formula & space group & functional & calculated band-gap energy [eV] \\
\hline
Mg7O6(OH)F & P-3m1, #164 & HSE06 & 6.5 \\
CuRh2O3(OH) & P2_1/m, #11 & HSE06 & 2.5 \\
WTeSe & P6_3mc, #186 & DD-RSH-CAM with spin-orbit coupling & 1.1 \\
Ba3Ge4 & Immm, #71 & r2SCAN+rVV10 & 0.0 \\